Computed values

formula & symmetry & system & functional & remark & substitution energy [eV] \\
\hline
antifluorite Mg2Ge & Fm-3m & P substituting for Mg, 1 in 16 & r2SCAN meta-GGA & doubtful & 2.39 \\
β-Nb2C & P-31m & B substituting for C (site 2 of 2), 1 in 9 & DFT (PBEsol) & - & 0.94 \\